[HSE06] diamond cubic Si [Fd-3m], Cu on Si's site, in its lowest form at each charge (remark: the spin is unsure; a charge isn't stable at this strain): E_v-referenced -1/-2 charge-state transition energy at -2% biaxial strain in the (001) plane, most favourable orientation = 0.971 eV, E_v-referenced -1/-2 charge-state transition energy at +2% biaxial strain in the (001) plane, most favourable orientation = 0.926 eV